Calculated properties

Task: estimate the r2SCAN meta-GGA result for AuCa4Pd3 (space group P4/mmm, No. 123).
Answer: D(E_F) 0.29 per eV per atom

Task: estimate the r2SCAN+rVV10 result for ordered Ba0.5Sr0.5Cu (space group P63mc, No. 186).
Answer: partial DOS of Ba 5d states at E_F per eV and Ba atom 0.61, partial DOS of Sr 4d states at E_F per eV and Sr atom 0.50 and partial DOS of Cu 3d states at E_F per eV and Cu atom 0.042

Task: estimate the r2SCAN+U result for tetragonal LiMnO2 (space group I41/amd).
Answer: separation of the two highest valence bands in the VBM spin channel 0.06 eV

Q: What does r2SCAN+rVV10 give for K4La3PuTe8 (space group R-3m, No. 166)?
A: The m*_DOS (electrons) is 8.1 mₑ, the N_c at 300 K is 5.8e+20 cm⁻³, the spacing of the two lowest conduction bands in the spin channel of the CBM is 0.00 eV, the spin splitting between the conduction band edges is 0.75 eV, the effective mass of a hole (m*_h) is 3.6 mₑ and the DOS effective mass m*_DOS (holes) is 1.6 mₑ.

Task: estimate the r2SCAN+rVV10 result for C16H15AgClN3 (space group P-1).
Answer: average Bader volume of Ag 24.6 Å³, average Bader volume of C 10.5 Å³, average Bader volume of N 11.0 Å³, average Bader volume of H 6.5 Å³ and average Bader volume of Cl 33.1 Å³

Task: estimate the r2SCAN meta-GGA result for InMg2Zn (space group P4/mmm, No. 123).
Answer: σ_abs/V for a small spherical nanoparticle in water at λ = 400–700 nm 6.0 μm²/μm³ and σ_abs/V for a small spherical nanoparticle in water at λ = 700–1350 nm 2.8 μm²/μm³

Q: What does r2SCAN meta-GGA give for Hf3Mn2Si3 (space group Cmcm)?
A: The G is 90.4 GPa, the tensile modulus is 222 GPa, the Poisson's ratio ν is 0.23, the mass per unit volume is 9.48 g/cm^3, the bulk modulus under hydrostatic loading is 135 GPa and the universal anisotropy is 0.71.

Q: What does HSE06 hybrid DFT give for C15H11FO (space group Cc, No. 9)?
A: The computed band gap E_g is 3.28 eV.

Q: What does r2SCAN+rVV10 shifted to the HSE06 gap give for BaBi2S4 (space group Cmcm, No. 63)?
A: The static refractive index n(0) is 3.16, the ε_∞ is 9.99, the index of refraction at 589 nm is 3.76, the long-wavelength refractive-index anisotropy is 0.234, the Δn at 589 nm is 0.640 and the photon energy at which the direct absorption coefficient reaches 1 μm⁻¹ is 1.69 eV.

Q: What does r2SCAN meta-GGA give for Hf6RhZn5 (space group Immm, No. 71)?
A: The volume is 17.6 Å^3/atom.

Q: What does r2SCAN+U give for ordered W0.5Mo0.5O2 (space group Cmmm, No. 65)?
A: The m*_DOS (electrons) is 0.99 mₑ, the N_c at 300 K is 2.5e+19 cm⁻³, the spacing of the two lowest conduction bands in the spin channel of the CBM is 1.72 eV, the spin splitting between the conduction band edges is 1.02 eV, the effective mass of a hole (m*_h) is 1.6 mₑ and the DOS effective mass m*_DOS (holes) is 1.6 mₑ.

Q: What does r2SCAN meta-GGA give for Ac3O10Ru2 (space group C2/m, No. 12)?
A: The Ru–O nearest-neighbor distance is 1.90 Å and the Ac–O nearest-neighbor distance is 2.46 Å.